DFT results

BaSrZr2O6 (Amm2) (uniaxial ε_[001] = +2.4%, ε_⊥ = 0) was studied in LDA (remark: doubtful), where its direction-averaged hole mass m_h (harmonic mean) equals 1.562 m_0.